{"formula": "MnFeCo3Pd3", "sg": "P4mm", "xc": "MACE-MPA-0 (machine-learned potential)", "remark": "without LO-TO splitting", "highest Γ-point phonon frequency [1/cm]": 226}
{"formula": "InAl7As7P", "sg": "Cm", "case": "+1.5% biaxial strain in the (100) plane", "xc": "PBEsol", "remark": "doubtful", "average electron effective mass [m0]": 0.33}
{"formula": "cubic Ti₃Sn", "sg": "Pm3̄m", "case": "(001)-plane biaxial strain: +0.8%", "xc": "r²SCAN", "average electron speed at the Fermi level [10⁵ m/s]": 1.861, "elastic strain energy [meV atom⁻¹]": 0.746, "mean in-plane stress σ∥ (positive = tensile) [GPa]": 0.701}
{"formula": "trigonal VSe₂ (vanadium diselenide)", "sg": "P3̄m1", "case": "alternating spin-up and spin-down (101̄0) planes", "xc": "vdW-DF-C09", "D(E) averaged from about 0.4 eV below to about 0.4 eV above EF [states/eV per atom]": 0.689, "maximum atom-resolved spin moment [Bohr magnetons]": 0.001}